{"formula": "Hg4SeS3", "sg": "#215", "xc": "LDA", "mixing energy relative to HgSe and HgS in the F-43m structure [meV/atom]": 3.863}